Computed values

## ordered Hf0.5Zr0.5O2 (P21), Be on the Zr site (BeZr), ordered phase of the alloy
r2SCAN results
remark: this charge state isn't settled
Be local moment for q = +3 (PAW sphere): 0.00 Bohr magnetons